Calculated properties

- Sc3Ir2Zn3 (space group P-62m): r2SCAN theoretical bandgap 0.00 eV
- Au₂HfAl (space group #194): r2SCAN volume-specific absorption cross-section σ_abs/V of a small sphere in H₂O (400–700 nm) 13 μm²/μm³, volume-specific absorption cross-section σ_abs/V of a small sphere in H₂O (700–1350 nm) 4.4 μm²/μm³
- Ca3InBi2N (space group Immm): r2SCAN+rVV10 resistivity × MFP, worst axis 157 ×10⁻¹⁶ Ω m²
- Sc8CO4N3 (space group R-3m): r2SCAN wavelength of the reflectance dip 540 nm, reflectance at the dip minimum 3 %
- Sr₂PdCu₄Sb₃ (space group #115): r2SCAN electron occupation of the 5p subshell per antimony atom 4.3, antimony 5p band centre (filled states only, Fermi level at zero) -3.13 eV
- Sc₂Mg₅Zr (space group #38): r2SCAN electronic density of states at the Fermi level N(EF) 0.57 per eV per atom
- SrY(BO3)2 (space group R-3): r2SCAN electronic density of states at the Fermi level N(EF) 0.56 per eV per atom
- La3YIn2 (space group Pmc21): r2SCAN formation energy -0.48 eV atom⁻¹
- SrY₅ (space group #8): r2SCAN highest spin moment in any atom-centred sphere 0.35 μB
- Ca₃YMg₄ (space group #123): r2SCAN Drude plasma frequency 4.30 eV, RMS Fermi velocity 5.43 ×10⁵ m/s, ρλ 15.2 ×10⁻¹⁶ Ω m², ħω_p,min 3.89 eV, max. plasma freq. 4.48 eV, product of resistivity and electron mean free path along the most favourable axis 14.4 ×10⁻¹⁶ Ω m²
- Rb3U3Ge2O13 (space group P-62c): r2SCAN+U shifted to the HSE06 gap photon energy hν at the 1 per micron onset of direct absorption 5.16 eV, theoretical onset energy in excess of the band gap Eg 1.31 eV, photon energy hν at the 10 per micron onset of direct absorption 5.28 eV, absorption coefficient at 589 nm from direct transitions 0.00 per μm, maximum theoretical PV efficiency for a 0.5-micrometer-thick absorber (direct absorption only) 0.0 %
- Ba2AgIrO6 (space group Fm-3m): r2SCAN electronic density of states at the Fermi level N(EF) 0.56 per eV per atom